Calculated properties

At the r²SCAN+rVV10 level, the etch step (*O)3Si(CH3) + HF(g) + NH3(g) → (*O)3SiF + CH4(g) + NH3(g) (HF replacing CH3, with NH3 as the proton's relay) on α-cristobalite SiO2(101) with 4.9 Si-CH3 per nm² (1.63 nm² cell) (remark: charges from the smooth valence density) shows a Bader charge of the reacting Si atom at the transition state of 3.21 e, a Bader charge of the reacting C atom at the transition state of -0.47 e, a Bader charge of the reacting F atom at the transition state of -0.87 e and a Bader charge of the reacting N atom at the transition state of -1.25 e.